Compound & Symmetry & System & Theory & Remark & Result \\
\hline
cubic MgZn7Se8 & F-43m & boron at the magnesium position, ordered alloy, chemical potentials referenced to the elemental phases & HSE06 & not checked against measurements & midgap formation energy 3.28 eV; favored charge state for the Fermi level at the gap center 1 e; defect formation energy at the valence band maximum (q = +1) 2.03 eV \\
non-crystalline In–Ga–Zn oxide with [In]:[Ga]:[Zn] = 1:2:1 & - & O atom (bonded to 2 Ga and 1 Zn at 1.78 to 1.89 Å), sample 7, generated by quenching, no defect introduced & LAK on r2SCAN geometries & such values missed their lab check; a learned potential made the glass & ¹⁷O QCC (C_Q) 4.39 MHz \\
glassy Ta2O5 & - & one triplet O2 molecule, at one cell's bottleneck, in a ring of 6 Ta and 6 O atoms, centred 1.72 Å from the nearest atom of the undisturbed glass, closest contact O to O 2.51 Å & r2SCAN+rVV10 & a learned potential made the glass; the search can miss sites where the gas takes an electron or reacts & length of the activated jump 1.6 Å; net displacement of the most displaced host atom in the barrier-crossing event 0.3 Å; saddle-point energy of that single hop relative to its higher-energy endpoint (lower-precision settings) 0.01 eV; saddle-point energy of that single hop relative to its lower-energy endpoint (lower-precision settings) 0.38 eV \\
otherwise clean Si0.75Ge0.25(001)-2×1 & - & band of the Si-H stretch of SiH bonded to three Si (one mode per cell) at the reacting site before the step Cl* + H* → HCl(g) (at the two atoms of one dimer (Si-Cl and Si-H)), 2.4 nm² cell & rev-vdW-DF2 & - & wave number (harmonic) 2096 cm^-1 \\
Mg-doped GaAlAs2 (P-4m2, 6.25% of Al sites substituted, 6.8×10²⁰ cm⁻³) & - & ordered alloy, periodically repeated neutral dopants, lattice constants fixed at the undoped r2SCAN values, no SOC & HSE06 on r2SCAN geometries & this method missed its lab check & rigid-band blue shift of the absorption edge of the undoped host at the same hole density 0.254 eV; m_opt (pristine host, rigid-band model, equal hole density) 0.470 m₀; unscreened plasmon energy of the undoped host at matched hole density in the rigid-band approximation (RBA) 1.42 eV \\
cubic Ga7AlAs8 & F-43m & carbon at the gallium position, atomically ordered alloy, substitution at the 4a Wyckoff site, 4 neighbouring As atoms, average site–As distance 2.46 Å & DD-RSH-CAM & spin-orbit coupling matters here, and is left out; this method missed its lab check & (0/+1) donor level above the valence band 1.14 eV; (0/+1) donor level below the conduction band 0.57 eV; (-1/0) acceptor level above the valence band 1.46 eV; (-1/0) acceptor level below the conduction band 0.25 eV \\
ZrSiO4 & I41/amd & N on O's site, net spin 0 μB at charge +1 and 1 μB at charge 0 & HSE06 & one charge is never the lowest (negative U); the same atoms are lower as another defect & (0/+1) donor level above the valence band 1.48 eV; (0/+1) donor level below the conduction band 4.98 eV \\
bilayer of boron phosphide on WSSe (S-W-Se from the bottom) sliding from AbA Ba to AbA Cb stacking & - & stacking listed bottom to top, anions in uppercase, layers strained to a common in-plane lattice constant & r2SCAN+rVV10 & not checked against measurements & lattice parameter a 3.217 Å; (a − a0)/a0 of the WSSe (S-W-Se from the bottom) layer under biaxial strain -0.62 %; absolute value of the vacuum potential step across an isolated WSSe layer held at this lattice 0.722 V; biaxial strain of the boron phosphide layer 0.56 %; change in the vacuum-to-vacuum electric potential difference, top minus bottom 87.0 mV; reversible 2D polarisation P⊥ (half the absolute change in perpendicular dipole moment per unit area) 0.385 pC/m \\
C & Fd-3m & Al on C's site next to interstitial C, charge 0, spin 1/2, about C1 symmetry, nucleus: C with 4 C at 1.42 to 1.57 Å and 1 Al at 2.24 Å, 2.2 Å from the atom with the most spin & HSE06 & - & ¹³C hyperfine A-tensor eigenvalue closest to zero 51.5 MHz; A(¹³C) principal value (second largest in magnitude) 52.5 MHz; A(¹³C) principal value (largest in magnitude) 66.1 MHz; core-polarization contribution to the ¹³C isotropic hyperfine coupling constant -3.12 MHz \\
Au at the Cu/TaN coincidence phase boundary, (111) plane of Cu against the N-terminated (0001) plane of WC-type TaN & - & A = 0.66 nm² per solute, coincidence lattice of 4:3 surface meshes, azimuthal rotation 30°, TaN strained by -0.6% and -0.6% & PBEsol & the same calculation in r2SCAN missed its lab check; an idealized interface, with no sites tried inside the TaN; the fracture surfaces are metastable & Δ(2γ_int) per solute atom in the Rice-Wang model, solute on the TaN fracture surface (negative = embrittling) 0.33 eV \\
single Ti adatom on hydroxylated monoclinic HfO2(-111), with 2.3 terminal OH and 2.3 bridging OH per nm² & - & reactive adsorption included & PBEsol & the same calculation in r2SCAN+rVV10 missed its lab check; may include a change of the surface itself; it reacts with the surface, and a lower structure may well be missing & adsorption energy relative to the isolated gas-phase atom (positive = exothermic) 2.91 eV \\
cubic gallium phosphide & - & tantalum at the gallium position, spin magnetic moments of 0 and 1 μB in charge states +2 and +1, respectively & HSE06 & such values missed their lab check & 0 K emission peak width (FWHM) for capture of a CBM electron by the +2 charge state 0.15 eV \\
amorphous Ga-Zn oxide (Ga:Zn = 1:2) & - & O atom (neighbours Zn at 1.95 Å (which has 3 O), Zn at 1.96 Å (4 O), Zn at 1.98 Å (5 O), Zn at 1.99 Å (4 O); 2.65 Å from the defect) at an O vacancy (charge 0; the missing O was bonded to 1 Ga and 3 Zn; nearest metals Zn at 1.4 Å, Ga at 1.7 Å, Zn at 1.9 Å, Zn at 2.4 Å and Zn at 3.4 Å), 1 eV broadening, energy scale calibrated to ZnO's measured peak & LAK with a full core hole on r2SCAN geometries & not checked against measurements; a learned potential made the glass & σ_peak (O K-edge absorption, 1st of 3 peaks) 0.78 Mb; σ_abs at O K-edge peak 2 of 3 1.02 Mb; O K-edge absorption cross section at the 3rd of 3 peaks 0.47 Mb \\
thermal TiSi ALD (Ti(C6H6)2 → SiH3N(CH3)2) on the Si-terminated (210) face of TiSi (axis convention b < c < a) & - & doses: 10 Pa for 2 s then 100 Pa for 10 s, with 5 s purges & a mean-field microkinetic model on r2SCAN+rVV10//rev-vdW-DF2 (worse than guessing on published processes) & this model missed its lab check; the model has no sink for the precursor's carbon, so any that stays limits growth; no growth of TiSi, with solid SiC favoured; that may be false, as this functional puts deposition too far uphill & net per-cycle Si growth at 100 °C 0.00 atoms/nm²; net per-cycle Ti growth at 100 °C 0.00 atoms/nm²; net per-cycle Si growth at 200 °C 0.00 atoms/nm²; net per-cycle Ti growth at 200 °C 0.00 atoms/nm²; net per-cycle Si growth at 300 °C 0.00 atoms/nm²; net per-cycle Ti growth at 300 °C 0.00 atoms/nm² \\
α-cristobalite SiO2(101) with 4.9 single silanols per nm² & - & band of the torsion of OH bonded to Si (one mode per cell) at the reacting site before the step O-HfCl3* + tBuOH → O-HfCl2(OtBu)* + HCl (earlier: HfCl4 binds at O-H and loses Cl as HCl), 1.6 nm² cell & PBEsol & not checked against measurements; rough, from few k-points & infrared band strength per cell, summed over the two in-plane axes 110 km/mol \\
cubic ScN (scandium nitride) & Fm-3m & under uniaxial tension along [111], all other stress components relaxed & r²SCAN & past the first instability in r2SCAN & volumetric strain at a tensile strain of 10% 7.6 %; volumetric strain at a tensile strain of 12.5% 9.8 %; volumetric strain at a tensile strain of 15% 12.0 %; volumetric strain at a tensile strain of 17.5% 14.4 %; volumetric strain at a tensile strain of 20% 17.0 %; volumetric strain at a tensile strain of 22.5% 19.6 % \\
diffusion of Cl along the Σ9 (114)[1-10] symmetric tilt grain boundary of fcc Rh & - & - & PBEsol & the same calculation in r2SCAN missed its lab check & energy of Cl in the substitutional position above its ground-state configuration there 0.00 eV; ΔE(Cl_Rh–V_Rh) vs. the lowest-energy Cl configuration there 0.55 eV; relative stability of the Cl interstitial/interstitialcy (energy above the lowest-energy Cl state there) 0.79 eV \\
an antiparallel bilayer of MgBr2 on HfSe2 in AbC BaC stacking & - & sites lettered from the bottom, anions in capitals, strained to a common lattice & optB86b-vdW & not checked against measurements; sensitive to the choice of valence shells & energy difference relative to the AbC AcB stacking configuration 7.82 meV per unit cell; interlayer gap Δz between the interfacial atomic planes 3.250 Å \\
pristine GaN(10-10) & - & O atom (bonded to H and C; donating an H bond to N) of intact adsorbed HCOOH, surface coverage 1.01 nm⁻² & PBEsol ΔSCF on r2SCAN+rVV10 geometries & not checked against measurements; at best metastable, as a reacted form is lower & O 1s core-electron binding energy shift (ΔCEBE) relative to the O with bonded neighbours H and C in HCOOH vapour -3.84 eV \\
gas-phase dissociative ionization e⁻ + Hf(iPr)(NMe2)3 → Hf(iPr)(NMe2)2⁺ (rearranged) + NMe2 + 2 e⁻ & - & - & PBE0-D3(BJ)//ωB97X-D3(BJ) & not checked against measurements & thermochemical reaction threshold ΔE(0 K) 9.33 eV \\
cubic Co (cobalt) & Fm-3m & argon interstitial, FM, p_Ar = 1 bar, compound formation neglected & PBEsol on rescaled RPBE geometries & not checked against measurements; the small cell strains the interstitial, raising its energy & base-10 logarithm of the solid solubility of argon at 100 °C in atoms per matrix atom -151.7; base-10 logarithm of the solid solubility of argon at 400 °C in atoms per matrix atom -87.2; base-10 logarithm of the solid solubility of argon at 800 °C in atoms per matrix atom -57.0 \\
cubic boron arsenide & - & boron vacancy defect next to carbon at the arsenic position, charge 0, C3v symmetry, local vibrational mode: the 5th highest of 5, 2-fold degenerate, in a phonon gap & r²SCAN & another spin is lower in r2SCAN & fraction of the mode's kinetic energy localized on the defect's C atom 0.32; fraction of the mode's kinetic energy on a B atom 1.62 Å from the defect's C atom (largest fraction among 3 such atoms) 0.17; kinetic energy fraction of the mode localized on the 2nd largest contributor of the 3 B neighbors at 1.62 Å from the defect C 0.17; 3rd largest fractional contribution to the mode kinetic energy among the 3 B neighbors 1.62 Å away from the C of the defect 0.17 \\
cubic Ga3AlP4 & P-43m & iron at the aluminum position, ordered alloy & r2SCAN with HSE06 band edges & less sure for a partly filled d or f shell; this method missed its lab check & (-1/0) acceptor level above the valence band 1.08 eV; (-1/0) acceptor level below the conduction band 1.21 eV \\
gaseous SbH2(OSiMe3) & - & name: dihydrido(trimethylsiloxo)antimony & r2SCAN-D4//ωB97X-D3(BJ) & not checked against measurements & VIE 9.01 eV; IE_ad (cation made up of loosely associated fragments) 8.27 eV; EA_adiab 0.44 eV; vertical electron detachment energy of the anion 2.11 eV \\